{"formula": "amorphous 1:1:2 indium-gallium-zinc oxide", "case": "In atom (bonded to 5 O at 2.09 to 2.19 Å), defect-free, quenched sample 5", "xc": "LAK on r²SCAN geometries", "remark": "such values missed their lab check, which had only other elements; a learned potential made the glass", "C_Q (e²qQ/h) of ¹¹⁵In [MHz]": 210}
{"formula": "amorphous In-Ga-Zn oxide (In:Ga:Zn = 2:1:1)", "case": "In atom (bonded to 6 O at 2.09 to 2.45 Å), defect-free, quenched sample 4", "xc": "r²SCAN with semicore states", "remark": "such values missed their lab check, which had only other elements; a learned potential made the glass", "C_Q (e²qQ/h) of ¹¹⁵In [MHz]": -163}
{"formula": "In2O3 with an amorphous structure", "case": "In atom (bonded to 5 O; 3.18 Å from the defect) at an O vacancy (charge +2; the missing O was bonded to 3 In; nearest metals In at 2.2 Å, In at 2.4 Å, In at 2.6 Å, In at 3.2 Å and In at 3.6 Å)", "xc": "LAK on r²SCAN geometries", "remark": "such values missed their lab check, which had only other elements; a learned potential made the glass", "C_Q (e²qQ/h) of ¹¹⁵In [MHz]": 268}
{"formula": "amorphous InGaZnO4 of low density (5.53 g/cm³)", "case": "In atom (bonded to 6 O at 2.09 to 2.47 Å), defect-free, quenched sample 2", "xc": "LAK on r²SCAN geometries", "remark": "such values missed their lab check, which had only other elements; a learned potential made the glass", "C_Q (e²qQ/h) of ¹¹⁵In [MHz]": 229}
{"formula": "amorphous 4:1:1 indium-gallium-zinc oxide", "case": "In atom (bonded to 5 O; 3.35 Å from the defect) at interstitial H (charge -1; as a hydroxyl; nearest metals In at 2.3 Å, Zn at 2.4 Å, In at 2.6 Å, In at 2.7 Å and In at 3.4 Å)", "xc": "HSE06 on r²SCAN geometries", "remark": "such values missed their lab check, which had only other elements; a learned potential made the glass; it may ionize in a larger cell; metals trap two of the electrons, and in HSE06 such forms are almost never as stable as charge +1; includes a lasting rearrangement of the glass", "C_Q (e²qQ/h) of ¹¹⁵In [MHz]": 456}
{"formula": "amorphous 2:2:1 indium-gallium-zinc oxide", "case": "In atom (bonded to 6 O at 2.16 to 2.30 Å), defect-free, quenched sample 5", "xc": "r²SCAN with semicore states", "remark": "such values missed their lab check, which had only other elements; a learned potential made the glass", "C_Q (e²qQ/h) of ¹¹⁵In [MHz]": -153}
{"formula": "amorphous In-Ga oxide (In:Ga = 3:1)", "case": "In atom (bonded to 6 O; 3.59 Å from the defect) at an O vacancy holding one H (charge -1; as H on metal; the missing O was bonded to 4 In; nearest metals Ga at 1.6 Å, In at 2.2 Å, In at 2.3 Å, In at 2.6 Å and In at 3.7 Å)", "xc": "LAK on r²SCAN geometries", "remark": "such values missed their lab check, which had only other elements; a learned potential made the glass; it may ionize in a larger cell; metals trap two of the electrons, and in HSE06 such forms are almost never as stable as charge +1", "C_Q (e²qQ/h) of ¹¹⁵In [MHz]": 267}
{"formula": "amorphous indium-gallium oxide (1:1 In:Ga)", "case": "In atom (bonded to 6 O; 3.68 Å from the defect) at an O vacancy holding one H (charge -1; as H on metal; the missing O was bonded to 2 In and 1 Ga; nearest metals In at 1.8 Å, In at 2.1 Å, Ga at 2.1 Å, In at 3.7 Å and Ga at 3.7 Å)", "xc": "DFT-r2SCAN", "remark": "such values missed their lab check, which had only other elements; a learned potential made the glass; metals trap two of the electrons, and in HSE06 such forms are almost never as stable as charge +1", "C_Q (e²qQ/h) of ¹¹⁵In [MHz]": -153, "EFG asymmetry parameter η": 0.54}